DFT results

Formula, System, Functional, Remark, Result
"In-Ga-Zn oxide (amorphous, 1:3:2 metal atomic ratio)", "O atom (bonded to 3 Ga; 3.47 Å from the defect) at interstitial H (charge -1; as a hydroxyl; nearest metals Ga at 2.4 Å, Zn at 2.6 Å, In at 2.9 Å, Zn at 3.0 Å and Zn at 3.0 Å)", r²SCAN, "such values missed their lab check; a learned potential made the glass; metals trap two of the electrons, and in HSE06 such forms are almost never as stable as charge +1; includes a lasting rearrangement of the glass", ¹⁷O quadrupole coupling constant (C_Q) 6.02 MHz; EFG asymmetry parameter η 0.42
amorphous form of InGaZnO4, "O atom (bonded to 2 Ga and 1 Zn; 3.88 Å from the defect) at an O vacancy holding one H (charge -1; as H on metal; the missing O was bonded to 2 In and 1 Zn; nearest metals In at 2.0 Å, In at 2.1 Å, Zn at 2.4 Å, Ga at 2.8 Å and Ga at 2.9 Å)", HSE06 on r²SCAN geometries, "such values missed their lab check; a learned potential made the glass; metals trap two of the electrons, and in HSE06 such forms are almost never as stable as charge +1", ¹⁷O quadrupole coupling constant (C_Q) 4.31 MHz